Simulation summary

[r²SCAN] Lu6Zn23 (Fm-3m): permittivity at 633 nm (ε1) = -6.1, permittivity at 633 nm (ε2) = 25
[r²SCAN] tetragonal GaZnPdIr (P4mm): permittivity at 633 nm (ε1) = -3.4, permittivity at 633 nm (ε2) = 16
[r²SCAN] IrAu3Zn4 (P4/mmm): permittivity at 633 nm (ε1) = -15, permittivity at 633 nm (ε2) = 14
[r²SCAN] hexagonal InCuCa (P-62m): permittivity at 633 nm (ε1) = -8.5, permittivity at 633 nm (ε2) = 16
[r²SCAN] cubic Pd6Ca5Si6 (Im-3m): permittivity at 633 nm (ε1) = 6.6, permittivity at 633 nm (ε2) = 8.7
[r²SCAN] orthorhombic Au3Ge (Pmm2): permittivity at 633 nm (ε1) = -16, permittivity at 633 nm (ε2) = 20
[r²SCAN] rhombohedral Rh9La2Ba (R-3m): permittivity at 633 nm (ε1) = -10, permittivity at 633 nm (ε2) = 28
[r²SCAN] SrMo6Se8 (R-3): permittivity at 633 nm (ε1) = 14, permittivity at 633 nm (ε2) = 5.1
[r²SCAN] hexagonal ErLiGe (P-62m): permittivity at 633 nm (ε1) = 12, permittivity at 633 nm (ε2) = 23
[r²SCAN] Sc2TiRh3 (Cmmm): permittivity at 633 nm (ε1) = -1.2, permittivity at 633 nm (ε2) = 13
[r²SCAN] orthorhombic InZn2Pd5 (Pbam): permittivity at 633 nm (ε1) = -13, permittivity at 633 nm (ε2) = 19
[r²SCAN] NbNi2P2 (P-3m1): permittivity at 633 nm (ε1) = 1.4, permittivity at 633 nm (ε2) = 24
[r²SCAN] tetragonal In12AgLa3 (P4/mmm): permittivity at 633 nm (ε1) = -22, permittivity at 633 nm (ε2) = 24
[r²SCAN] Er2Pd2In (P4/mbm): permittivity at 633 nm (ε1) = -3.0, permittivity at 633 nm (ε2) = 13
[r2SCAN+rVV10] orthorhombic PdF4 (Cmce): permittivity at 633 nm (ε1) = 5.3, permittivity at 633 nm (ε2) = 1.2
[r²SCAN] monoclinic BiAgMg3 (P21/m): permittivity at 633 nm (ε1) = -5.4, permittivity at 633 nm (ε2) = 24
[r²SCAN] La2Pd6GeB (R-3m): permittivity at 633 nm (ε1) = 1.9, permittivity at 633 nm (ε2) = 17
[r²SCAN] monoclinic YC2 (C2/m): permittivity at 633 nm (ε1) = 1.5, permittivity at 633 nm (ε2) = 9.6
[r²SCAN] Mg3Rh2Pt (P-3m1): permittivity at 633 nm (ε1) = -9.5, permittivity at 633 nm (ε2) = 17
[r²SCAN] Hf2Zn3In (Fmmm): permittivity at 633 nm (ε1) = 2.9, permittivity at 633 nm (ε2) = 18
[r²SCAN] orthorhombic Ir2RhCo2Ca2B4 (Fmmm): permittivity at 633 nm (ε1) = 1.1, permittivity at 633 nm (ε2) = 14
[r²SCAN] monoclinic AuPdO2 (C2/m): permittivity at 633 nm (ε1) = 6.5, permittivity at 633 nm (ε2) = 12
[r²SCAN] cubic Fe2Mo (Fd-3m): permittivity at 633 nm (ε1) = 8.8, permittivity at 633 nm (ε2) = 38
[r²SCAN] tetragonal Ru2TbSi2 (I4/mmm): permittivity at 633 nm (ε1) = 5.6, permittivity at 633 nm (ε2) = 15
[r²SCAN] tetragonal Co4ZrCaP4 (P4/mmm): permittivity at 633 nm (ε1) = 2.2, permittivity at 633 nm (ε2) = 17
[r²SCAN] hexagonal AgS (P63/mmc): permittivity at 633 nm (ε1) = 4.3, permittivity at 633 nm (ε2) = 3.5
[r2SCAN+rVV10] cubic BiInAg (F-43m): permittivity at 633 nm (ε1) = -19, permittivity at 633 nm (ε2) = 13
[r²SCAN] SrLaPt4 (F-43m): permittivity at 633 nm (ε1) = -7.2, permittivity at 633 nm (ε2) = 24
[r²SCAN] tetragonal PdRh4La2As3 (P-4m2): permittivity at 633 nm (ε1) = 0.65, permittivity at 633 nm (ε2) = 18
[r²SCAN] La2Zn7In (P-4m2): permittivity at 633 nm (ε1) = -2.2, permittivity at 633 nm (ε2) = 19
[r²SCAN] cubic In2ScLa (Fm-3m): permittivity at 633 nm (ε1) = -4.5, permittivity at 633 nm (ε2) = 22
[r²SCAN] BaLa2Mg9 (R-3m): permittivity at 633 nm (ε1) = -12, permittivity at 633 nm (ε2) = 17